Within TM, a W dopant on a Sc site (6-fold site) in intermetallic Sc2Ir [Fd-3m] (1-in-16 replacement) is found to have a substitution energy of 0.85 eV.

Zr substituting for Ca in Ca2RhAgN [P4/mmm] (1 in 12) was studied in MACE-MPA-0 (machine-learned potential), where its substitution energy equals -0.24 eV.

Within r²SCAN, an Ir dopant on an Au site in A15 AuTa3 (1-in-8 replacement) is found to have a substitution energy of -1.91 eV.

Within PET-MAD-S 1.6 (machine-learned potential), a Zr dopant on a Hf site in vanadium hafnium tantalum carbide (VHf2TaC4) [R-3m] (1-in-8 replacement) is found to have a substitution energy of 0.21 eV.

A Ni dopant on a Pd site in intermetallic Sc3Pd2Zn7 [C2/m] (1-in-6 replacement) was studied in HSE06, where its substitution energy equals 1.09 eV.

Pb substituting for Al in B2 CoAl [Pm-3m] (1 in 16) was studied in PBEsol, where its substitution energy equals 3.66 eV.

Within HSE06, a Hf dopant on a Zr site (15-fold site) in zirconium aluminum sulfide (Zr3AlS) [Cmcm] (1-in-18 replacement) is found to have a substitution energy of 0.25 eV.

An Y dopant on a Ti site (12-fold site) in titanium selenide (Ti5Se4) [I4/m] (1-in-15 replacement) was studied in r2SCAN+D3(BJ), where its substitution energy equals 1.52 eV.